diamond(100)-(2×1), with one H on each dimer atom, after adsorbing 7.9 O per nm², removal of one surface atom as C(g), 1.01 nm² cell by r²SCAN+rVV10 (remark: not checked against measurements; an upper bound) → ΔE_rem (minimum over sites found, any ligands supplied by the surface) 10.16 eV
β-Si₃N₄(0001) with surface densities of 6.0 nm⁻² OH and 6.0 nm⁻² NH, following replacement of 6.0 nm⁻² OH with Br, removal of one surface atom as SiBr4(g), in-plane supercell area: 1.50 nm2 by RPBE//r²SCAN+rVV10 (remark: not checked against measurements; an upper bound; the starting surface has a lower form) → ΔE_rem (minimum over sites found, any ligands supplied by the surface) 5.08 eV